Calculated properties

substitutional aluminum on an tungsten site in a-W$_{39}$Si$_{23}$N$_{38}$, mean of the per-site values by PBEsol on r2SCAN geometries (remark: not checked against measurements; a learned potential made the glass; some hops don't start from their lowest state; sites were chosen for an easy hop of the host's atom) → E$_b$(solute–V_W), neighbouring pair, positive for attraction -0.05 eV, migration barrier into a neighboring W vacancy 0.45 eV, difference in vacancy-mediated diffusion activation energy from W self-diffusion, taken as barrier difference less vacancy binding energy -0.93 eV
substitutional yttrium on an tungsten site in a-WN, mean of the per-site values by RPBE on r2SCAN geometries (remark: not checked against measurements; a learned potential made the glass; sites were chosen for an easy hop of the host's atom) → E$_b$(solute–V_W), neighbouring pair, positive for attraction 0.21 eV